First-principles data

GGA-PBE predicts that a (100)-oriented surface of Al4Ba (space group I4/mmm, no. 139) (d_slab = 11.4 Å) has a surface energy γ of 0.8 J/m².